Simulation summary

Task: estimate the CCSD(T)//ωB97X-D3(BJ) result for gas-phase dissociative attachment (e + SnH(CF3) → CF3 + SnH⁻) (remark: not checked against measurements).
Answer: thermochemical threshold Eth(0 K) 1.21 eV

Task: estimate the B2GP-PLYP-D3(BJ)//ωB97X-D3(BJ) result for the gas-phase dissociative ionization e⁻ + BCl(OH)2 → BCl(OH) + OH⁺ + 2 e⁻ (remark: not checked against measurements).
Answer: thermochemical threshold Eth(0 K) 19.16 eV

Q: What does PBE0-D3(BJ)//ωB97X-D3(BJ) give for the ionizing collision of an electron with a free HCOOH molecule producing HOCO + H⁺ + 2e (parent molecule: formic acid)?
A: The thermochemical threshold Eth(0 K) is 17.74 eV.

Task: estimate the r²SCAN-D4//ωB97X-D3(BJ) result for the gas-phase dissociative ionization e⁻ + SiF2Br → SiFBr + F⁺ + 2 e⁻ (remark: not checked against measurements).
Answer: thermochemical threshold Eth(0 K) 22.38 eV

Task: estimate the B2GP-PLYP-D3(BJ)//ωB97X-D3(BJ) result for the ionizing collision of an electron with a free InCl(NH3) molecule producing In(NH3) + Cl⁺ + 2e (remark: not checked against measurements).
Answer: thermochemical threshold Eth(0 K) 17.44 eV

Q: What does ωB97M-V//ωB97X-D3(BJ) give for the ionizing collision of an electron with a free TaOCl molecule producing TaO + Cl⁺ + 2e (remark: not checked against measurements; a ground state's spin is unsure; spin-contaminated; lacks the spin-orbit correction)?
A: The thermochemical threshold Eth(0 K) is 17.45 eV.

Q: What does ωB97M-V//ωB97X-D3(BJ) give for the gas-phase dissociative electron attachment e⁻ + Ta(NEtMe)3 → Ta(NEtMe)2 + NEtMe⁻ (remark: not checked against measurements)?
A: The thermochemical threshold Eth(0 K) is 3.05 eV.

Q: What does B2GP-PLYP-D3(BJ)//ωB97X-D3(BJ) give for the gas-phase dissociative electron attachment e⁻ + SiCpMe2 → SiMe2 + Cp⁻ (remark: not checked against measurements)?
A: The thermochemical threshold Eth(0 K) is 0.26 eV.

Q: What does B2GP-PLYP-D3(BJ)//ωB97X-D3(BJ) give for the gas-phase dissociative ionization e⁻ + HfEt(NMe2)3 → HfEt(NMe2)2 + NMe2⁺ + 2 e⁻ (remark: not checked against measurements; a ground state's spin is unsure; the ion is taken intact, though it has a lower isomer)?
A: The thermochemical threshold Eth(0 K) is 13.14 eV.

Q: What does CCSD(T)//ωB97X-D3(BJ) give for the gas-phase ion-pair formation e⁻ + iPrCp → C8H10⁺ (SMILES CC(C)C1=CC=C[C]1) (rearranged) + H⁻ + e⁻ (parent molecule: isopropylcyclopentadienyl radical) (remark: not checked against measurements)?
A: The thermochemical threshold Eth(0 K) is 11.38 eV.

Q: What does B2GP-PLYP-D3(BJ)//ωB97X-D3(BJ) give for the gas-phase ion-pair formation e⁻ + Rh(EtCp)(CO)2 → Rh(EtCp)(CO)⁻ + CO⁺ + e⁻ (remark: not checked against measurements)?
A: The thermochemical threshold Eth(0 K) is 14.95 eV.

Task: estimate the B2GP-PLYP-D3(BJ)//ωB97X-D3(BJ) result for the gas-phase dissociative ionization e⁻ + HfCp(OH)2 → Hf(OH)2⁺ + Cp + 2 e⁻ (remark: not checked against measurements).
Answer: thermochemical threshold Eth(0 K) 10.87 eV

Task: estimate the CCSD(T)//ωB97X-D3(BJ) result for the gas-phase ion-pair formation e⁻ + Mo(PF3) → Mo⁺ + PF3⁻ + e⁻ (remark: not checked against measurements; a ground state's spin is unsure).
Answer: thermochemical threshold Eth(0 K) 7.60 eV

Task: estimate the r²SCAN-D4//ωB97X-D3(BJ) result for the gas-phase dissociative ionization e⁻ + InMe(OMe) → InMe⁺ + OCH3 + 2 e⁻ (remark: not checked against measurements).
Answer: thermochemical threshold Eth(0 K) 9.15 eV

Q: What does CCSD(T)//ωB97X-D3(BJ) give for the ionizing collision of an electron with a free CHF2O molecule producing HCOF + F⁺ + 2e (parent molecule: difluoromethoxy radical) (remark: not checked against measurements)?
A: The thermochemical threshold Eth(0 K) is 18.36 eV.

Task: estimate the ωB97M-V//ωB97X-D3(BJ) result for the gas-phase dissociative ionization e⁻ + F3NO → NF3⁺ + O + 2 e⁻ (remark: not checked against measurements).
Answer: thermochemical threshold Eth(0 K) 15.34 eV

Q: What does B2GP-PLYP-D3(BJ)//ωB97X-D3(BJ) give for the gas-phase dissociative ionization e⁻ + Te(SiMe3)F → TeF⁺ + SiMe3 + 2 e⁻ (remark: not checked against measurements)?
A: The thermochemical threshold Eth(0 K) is 11.95 eV.

Q: What does B2GP-PLYP-D3(BJ)//ωB97X-D3(BJ) give for the gas-phase dissociative electron attachment e⁻ + AlH2(OiPr) → AlH2⁻ + OiPr (remark: not checked against measurements)?
A: The thermochemical threshold Eth(0 K) is 4.12 eV.

Task: estimate the r²SCAN-D4//ωB97X-D3(BJ) result for the gas-phase dissociative ionization e⁻ + Ni(CO)3(PH3) → Ni(CO)2(PH3) + CO⁺ + 2 e⁻ (remark: not checked against measurements).
Answer: thermochemical threshold Eth(0 K) 15.34 eV

Q: What does CCSD(T)//ωB97X-D3(BJ) give for the RuCl⁺ + F + 2e⁻ channel in electron ionization of gaseous RuFCl (remark: not checked against measurements)?
A: The thermochemical threshold Eth(0 K) is 13.11 eV.

Q: What does ωB97M-V//ωB97X-D3(BJ) give for the reaction In(SH)2(g) + e⁻ → In(SH)(g) + SH⁺(g) + 2e⁻ (remark: not checked against measurements)?
A: The thermochemical threshold Eth(0 K) is 11.79 eV.

Task: estimate the B2GP-PLYP-D3(BJ)//ωB97X-D3(BJ) result for the ionizing collision of an electron with a free C2HF5 molecule producing C2F5 + H⁺ + 2e (parent molecule: pentafluoroethane) (remark: this method's mean absolute error is over its lab check's limit).
Answer: thermochemical threshold Eth(0 K) 17.87 eV

Q: What does CCSD(T)//ωB97X-D3(BJ) give for the fragmentation of gaseous MgH(NH2) into MgH and NH2⁻ upon electron capture (remark: not checked against measurements)?
A: The thermochemical threshold Eth(0 K) is 2.94 eV.

Q: What does CCSD(T)//ωB97X-D3(BJ) give for the gas-phase dissociative ionization e⁻ + BMe3(PH3) → BMe3 + PH3⁺ + 2 e⁻ (remark: not checked against measurements)?
A: The thermochemical threshold Eth(0 K) is 9.87 eV.